cubic IrPTe(001) surface (P2₁3), 15.1 Å film; DFT-PBEsol; surface energy 1.32 J/m2
monoclinic Zr₂Ni₇(001) surface (C2/m), 11.9 Å film; DFT (r2SCAN); surface energy 2.37 J/m2
rhombohedral chromium aluminium carbide (Cr₂AlC) (R3m), Ti on the Cr site (site 2 of 2), 1 in 14; DFT (r2SCAN); density of states within about 0.4 eV of the Fermi level 0.764 states/eV per atom
monoclinic Pd₂Te₂SeS(100) surface (P2₁), 12.2 Å film; DFT (LDA); work function 4.99 eV
cubic V₇Ru (Im3̄m), Mn on the vanadium site (next to 8 V), 1 in 28; DFT (r2SCAN); lattice constant a 5.935 Å; mean distance from the doped site to its 8 nearest neighbours 2.531 Å; change in volume per atom -0.789 %
RbAgSiF6 (P312), neutral He interstitial, 27-atom cell; DFT (r2SCAN); largest shift of a host atom 0.174 Å
tetragonal Sr₂LaMn₂O₇ (I4mm), neutral O monovacancy (site 4 of 5), 48-atom cell; hybrid DFT (HSE06); density of states within about 0.4 eV of the Fermi level 0.049 states/eV per atom; spin polarisation near the Fermi level 100 %; net spin moment of the cell 30 μB; largest spin moment on one atom 3.390 μB
YInI₆, neutral Y monovacancy in a sheet, 32-atom cell, from the pure elements; DFT (r2SCAN); formation energy 8.74 eV